Calculated properties

Formula; System; Theory; Remark; Energy relative to the O adatom [eV]
Ir(111) with subsurface interstitial O; 9 O adatoms per cell (15.5 nm⁻²), the most weakly bound one moved to its preferred subsurface site no deeper than 2.15 Å while the rest remain adsorbed; rev-vdW-DF2; "this method missed its lab check on pure metals; metastable, as a structure with a displaced host atom lies lower; reference state: metastable, as a structure with a displaced host atom lies lower"; 1.23
subsurface interstitial O under the Al-terminated NiAl(100) surface; the most weakly bound atom of an adsorbed layer of 4.5 O atoms/nm² (3 per cell), with the others left on the surface, most stable site up to 2.15 Å deep; r2SCAN+rVV10 on rescaled rev-vdW-DF2 geometries; "the same calculation in rev-vdW-DF2 missed its lab check on pure metals; the layer reconstructs the surface, and other reconstructions may be lower; a host atom moved far off its site"; 2.26